Calculated properties

When the point defect Gd_Zn in ZnInGaO₄ (R3m, rhombohedral) (ordered model, q = +1) is calculated with DFT (PBEsol) (remark: its small supercell probably lowers the symmetry), the on-site force constant of Gd (softest direction) is 18.0 eV/Å², the on-site force constant of Gd (intermediate direction) is 18.0 eV/Å² and the on-site force constant of Gd (stiffest direction) is 21.9 eV/Å².